MnO4Rh [P-42_1m], element: H | r2SCAN+U | specific capacity Q at full H insertion 120 mAh/g | maximum strain on full H insertion 7.7 %